First-principles data

Calculations on chalcopyrite LiInTe2 in I-42d (+1.6% biaxial strain in the (110) plane) with DFT-PBEsol yield a volume of 33.0 Å^3/atom.